HSE06-D3(BJ)//r2SCAN+rVV10 with a ωB97M-V cluster correction predicts that the etch step (*O)2Si(OH)2 + H2O(g) → (*O)Si(OH)3 + *OH (H2O breaking the Si-O back bond, with a neighbouring group of the surface as the proton's relay; once the site has reacted with 1 H2O) on α-cristobalite SiO$_{2}$(101) slab terminated by 4.9 single Si–OH groups per nm² of surface (1.63 nm² supercell) (remark: r2SCAN+rVV10 missed its lab check on barriers; a higher saddle may lie on the way) has an activation barrier (from the adsorbed state) of 2.10 eV, a transition-state energy (relative to the separated reactants) of 1.42 eV and a reverse barrier of 1.49 eV. HSE06 ΔSCF predicts that an In atom (bonded to 5 O at 2.08 to 2.19 Å; 2.3 Å from the defect's centre; 1.3 Å into the amorphous In2O3 from the interface) at an O vacancy (charge +2; 2.6 Å into the amorphous In2O3 from the interface) in a stack of a-HfO$_{2}$ on a-In$_{2}$O$_{3}$ (remark: atoms' shifts narrowly missed their lab check; one small model of the interface; includes a wider rearrangement of the stack) has a core-level In 3d binding-energy shift (relative to the mean line inside the amorphous In2O3 without the defect) of 0.42 eV. DFT (r2SCAN) gives an interstitial He atom in cubic wolfram (Pm-3n) (most favorable position, He 4-fold coordinated by W) a Bader charge of He of -0.20 e and a Bader volume of He of 3.4 Å³. harmonic transition-state theory on RPBE//rev-vdW-DF2 predicts that CH$_{3}$C(CH)O* → CH$_{3}$CCH* + O* on Ir(100) has a log10 of the forward rate constant in s⁻¹ (200 °C) of 3.3, a log10 of the forward rate constant in s⁻¹ (300 °C) of 5.0, a log10 of the forward rate constant in s⁻¹ (400 °C) of 6.2 and a log10 of the backward rate constant in s⁻¹ (300 °C, per site at unit coverages) of 1.2. rev-vdW-DF2 predicts that TaBr$_{5}$/Al$_{3}$Ta(110) (Al-terminated, Al precoverage 17.2 nm⁻²) (1.4 nm² surface supercell) (remark: this method missed its lab check on clean surfaces) has an adsorption energy (negative if bound) of -1.35 eV and a change in adsorption energy from the clean surface (positive if weaker) of 1.01 eV. PBEsol on HSE06 geometries predicts that O on P's site next to Si on Ga's site in zinc-blende GaP (F-43m) (charge +1, spin 1/2, about Cs symmetry, nucleus: P with 4 Ga at 2.33 to 2.38 Å, 2.33 Å from the atom with the most spin, mean of 2 alike) (remark: this charge is never the stable one; the isotropic part lacks core polarization; in a test radical the isotropic part was over 25% off the all-electron value) has an isotropic ³¹P hyperfine coupling a of 21.4 MHz and an axial ³¹P hyperfine coupling b (A∥ = a + 2b) of 9.32 MHz. hybrid DFT (HSE06) predicts that C on N's site next to C on N's site in wurtzite AlN (P63mc) (charge +3, spin 1/2, about Cs symmetry, nucleus: C with 1 C at 1.34 Å and 4 Al at 1.93 to 2.30 Å, part of the defect, 1.34 Å from the atom with the most spin) has an isotropic ¹³C hyperfine coupling a of 6.30 MHz, an axial ¹³C hyperfine coupling b (A∥ = a + 2b) of 28.8 MHz, a net spin on the atom (in its Voronoi cell) of 0.287 electrons, a net s spin on the atom (in its PAW sphere) of 0.005 electrons and a net p spin on the atom (in its PAW sphere) of 0.138 electrons. a mean-field microkinetic model on optB88-vdW//rev-vdW-DF2 (worse than guessing on published processes) gives thermal ALD of Rh on Rh(211) from Rh(acac)3, then O3 (doses: 10 Pa for 2 s then 100 Pa for 10 s, with 5 s purges, acac: acetylacetonate) (remark: this model missed its lab check; every site acts as a step edge in the model; the model has no sink for the precursor's carbon, so any that stays limits growth; no sign that the precursor is stable; crowding rests on a rough rule; saturation is unsure, as dense layers rebuild the surface) a highest temperature of the ALD window (scanned from 50 to 400 °C) of 400 °C. DD-RSH-CAM gives an interstitial Ag atom in rhombohedral lanthanum aluminium oxide (remark: a further charge may be stable; a lower state may be missing; this method missed its lab check) a highest stable charge of 3 e. DFT (r2SCAN) predicts that substitutional Zr on the Ti site at the maximum of the generalized stacking fault energy (GSFE) curve for 1/3[-12-10] slip on the (10-10) plane in hexagonal titanium (P6$_{3}$/mmc) (remark: this method probably overstates the magnetism) has a distance from Zr to its nearest atom (on the site nearest the fault plane) of 2.729 Å and a distance from Zr to its nearest atom (far from the fault) of 2.929 Å. RPBE ΔSCF on r2SCAN+rVV10 geometries gives a surface Ni atom (bonded to 4 Si, and to N of the adsorbate; 0.4 Å above the adsorbate-free surface's top heavy atom) beside intact adsorbed HfCp(NMe2)3 on bare NiSi(010), in the setting Pnma, whose b is the shortest axis (coverage 0.44 per nm²) (remark: its lab check passed, but had no case like this; the thin slab distorts; the surface is metastable, as it has a lower form) a core-level Ni 2p3/2 binding-energy shift (relative to the substrate's own line) of -0.67 eV. PBE0-D3(BJ)/SMD//B3LYP-D4 with no outer waters gives the aqueous conversion of [Zr(C2H4NO2)(C2H5NO2)(OH)(H2O)3]²⁺ (pentagonal bipyramidal, singlet, ligand bound by 1 amine N and 2 carboxyl O, protonated at amine N) to [Zr(C2H5NO2)2(OH)2(H2O)2]²⁺ (pentagonal bipyramidal, singlet, ligand bound by 3 carboxyl O, protonated at amine N ×2) (balanced by liquid water; ligand, in any protonation state: glycinate) (remark: not checked against measurements) a standard Gibbs energy change at 25 °C of 0.9 kJ/mol.